Computed values

1. low-density amorphous structure of InGaZnO4 at 4.75 grams per cubic centimetre, metal with a share of the trapped electrons at an O vacancy (charge 0): r²SCAN (remark: such values missed their lab check; a learned potential made the glass; most sites include a lasting rearrangement of the glass) magnitude of the ⁶⁷Zn quadrupole coupling constant C_Q, averaged over 7 sites where the metal is Zn 32.5 MHz, 7-site minimum of the magnitude of C_Q = eQV_zz/h for Zn-67 where the atom in question is Zn 13.4 MHz, maximum magnitude of the ⁶⁷Zn quadrupolar coupling constant C_Q over 7 sites where that atom is Zn 46.5 MHz, ⁶⁷Zn NQCC (C_Q) magnitude scatter (1σ, N = 7 Zn sites) 15.5 MHz, size of the quadrupole coupling C_Q of ⁶⁷Zn (mean over the 4 sites where it's bonded to 2 O) 44.9 MHz, size of the quadrupole coupling C_Q of ⁶⁷Zn (mean over the 3 sites where it's bonded to 3 O) 16.1 MHz